compound, symmetry, case, functional, remark, result
ZrIrAs, Imm2, "neutral zirconium vacancy defect (16-fold site), 24 atoms per supercell, pure elements as reference", MS0, doubtful: it includes the strain energy of another functional's geometry, energy of formation 4.41 eV
Sc5SiSe4, I4/m, "(100) surface, 8.6 Å film", DFT-r2SCAN, -, "near-Fermi-level density of states (DOS, window half-width ≈ 0.2 eV) 0.495 states/eV per atom"
Sc3Zn2In, P4/mmm, -, HSEsol, -, calculated band-gap energy 0.00 eV
In2S, R-3m, "neutral sulfur vacancy defect, supercell size: 24 atoms", DFT-r2SCAN, -, "near-Fermi-level density of states (DOS, window half-width ≈ 0.4 eV) 0.342 states/eV per atom"
ZrTa3V8, P3m1, "neutral V vacancy (site 1 of 4), 36-atom cell, from the pure elements", DFT-PBEsol, -, energy of formation 2.54 eV
La2Pd4Sn3Ge, C222, "zinc incorporated on the tin sublattice (4-fold site), substituted fraction x = 1/9", optB88-vdW, -, "near-Fermi-level density of states (DOS, window half-width ≈ 0.4 eV) 0.573 states/eV per atom"
SrGeF6(11-20) slab, R-3m, d_slab = 7.1 Å, optB88-vdW, -, conduction band minimum below the vacuum level 4.12 eV
K2PbSSe(010) slab, P21/m, d_slab = 6.5 Å, DFT-r2SCAN, -, surface energy γ 0.25 J/m²